DFT results

The (331) surface of LiTl2GaF6 in Fm-3m was studied in r²SCAN, where its surface energy per unit area equals 0.32 J/m2.
Within r²SCAN, Tc₂FeGa₃ in P4/mmm is found to have a maximum local magnetic moment of 2.75 μB, a magnetic polarization J of 0.00 T, an absolute spin polarisation at the Fermi level of 0.00 % and a ferromagnetic stabilization energy relative to the lowest competing magnetic order of -23 meV per magnetic atom.
Within r²SCAN+rVV10, Ba₄SnS₅ in R3̄m is found to have a B0 of 49 GPa.
Within r²SCAN+rVV10, a (1 3 1)-oriented RaBiO₂Br surface in Cmcm is found to have a surface energy per unit area of 0.53 J/m2.
Within r²SCAN+U, Sr₂CoSi₂O₇ in C2/c is found to have a volumetric mass density of 4.08 g cm⁻³ and a ΔE vs. competing phases of 29 meV atom⁻¹.
spinel nickel orthogermanate (gap: HSE06, wavelength: 589, thickness: 500) was studied in r²SCAN+U with independent particles and HSE06's gap, where absorption reaches 1 per μm (remark: 0.89 eV above the gap), where its photon energy at which the absorption coefficient reaches 1 μm⁻¹ equals 4.79 eV.
Within r²SCAN, a (112̄0)-oriented Mn₂NiPtSb₂ surface in R3m is found to have a work function Φ of 4.55 eV.
Al₂CTe in I4̄2d was studied in r²SCAN+rVV10, where its shear modulus of elasticity equals 60 GPa and its elastic modulus (E) equals 148 GPa.
CaMnSe₂ in P3m1 was studied in r²SCAN, where its volumetric mass density equals 4.01 g cm⁻³, its ΔE vs. competing phases equals 119 meV atom⁻¹ and its E_coh equals 4.11 eV/atom.
Within G0W0@r²SCAN, before the exciton, Ba₃Sr₄O₇ in C2/m is found to have a calculated G₀W₀ quasiparticle gap (excitonic effects neglected) of 4.77 eV.
a (1 0 0)-oriented MgPt surface in P2₁3 was studied in r²SCAN, where its surface energy per unit area equals 1.22 J/m2.
Within diffusion Monte Carlo on cohesion (with LDA's fixed nodes), delta′-strontium metasilicate in P2₁/c is found to have a cohesive energy E_coh from diffusion quantum Monte Carlo of 6.214 eV/atom.
TiVP in Pnma was studied in r²SCAN+rVV10, where its B0 equals 200 GPa.
Within r²SCAN+rVV10, strontium thiocyanate in C2/c is found to have a shear modulus of elasticity of 17 GPa and an elastic modulus (E) of 43 GPa.
Within PBEsol+DMFT at 600 K with a fixed double counting, L21 Co₂MnSn is found to have a DMFT magnetic-ion character of the band-edge states (lesser of the two edge values, 0 if there is no gap or a broad band defines it) of 0.00 % and a DMFT average long-lived local moment per Mn atom of 3.56 μB.
Within PBEsol+DMFT at 600 K with a fixed double counting, paramagnetic, Chevrel-phase YMo6S8 in R-3 (double counting: fixed, kelvin: 600) is found to have a paramagnetic DMFT band gap of 0.0 eV, a m*/m_DFT from DMFT of 1.10, a coefficient of the T-linear electronic heat capacity per formula unit in DMFT of 15.1 mJ/(mol K²), a max. long-lived local moment mz (DMFT, PM phase) of 0.10 μB and a maximum DMFT instantaneous local moment √⟨m_z²⟩ of 1.70 μB. When YMo6S8 (R-3) is measured, the band gap is 0 eV (a metal, no gap).
Within r²SCAN+U, FeTiO3 in Cc is found to have a volumetric mass density of 4.79 g cm⁻³ and a ΔE vs. competing phases of 25 meV atom⁻¹. As measured, FeTiO3 (ilmenite, R-3) has a density of 4.8 g/cm³ (specific gravity).
Within r²SCAN, Ce₃CoGe₃ in Imm2 is found to have a volumetric mass density of 7.16 g cm⁻³, a ΔE vs. competing phases of 52 meV atom⁻¹, an E_coh of 4.74 eV/atom and a total density of states (TDOS) at EF of 1.06 per eV per atom.
Within r²SCAN+rVV10, LuRhGe₂ in Cmcm (no spin) is found to have a volume per atom of 18.3 Å³ per atom.
Sc₃Cu₄Ge₄ in Immm was studied in r²SCAN, where its volume per atom equals 15.7 Å³ per atom.
a (1 1 0)-oriented Y₁₂Ni₆Pb surface in Im3̄ was studied in r²SCAN, where its work function Φ equals 3.50 eV.
Within HSE, Na₂Pb₂Ge₂O₇ in P3̄ is found to have a calculated energy band gap of 3.70 eV.
Within r²SCAN, Li₃Ba₃Cu₄N₄ in Immm is found to have a volumetric mass density of 4.66 g cm⁻³, a ΔE vs. competing phases of 66 meV atom⁻¹ and an E_coh of 3.63 eV/atom.
L21 Co₂ZrAl was studied in r²SCAN, where its formation energy per atom equals -0.51 eV/atom.